[r²SCAN+rVV10] tetragonal (P42/nmc) Hf0.5Zr0.5O2 with Ga on 9.38% of the cation sites and P on 9.38% of the cation sites, stress-free, one quasi-random Hf13Zr13Ga3P3O64 cell (remark: the tetragonal cell is distorted, and is tetragonal only on average): effective number of nearest neighbors of P = 4.0, average bond length of P = 1.557 angstrom, effective number of nearest neighbors of O = 2.8, average bond length of O = 1.998 angstrom
[r²SCAN+rVV10] Hf0.5Zr0.5O2, tetragonal, S.G. P42/nmc, cation sites 3.12% Al and 3.12% P, zero stress, one Hf15Zr15AlPO64 special quasirandom structure (SQS) (remark: the tetragonal cell is distorted, and is tetragonal only on average): effective number of nearest neighbors of P = 4.0, average bond length of P = 1.562 angstrom, effective number of nearest neighbors of O = 3.1, average bond length of O = 2.085 angstrom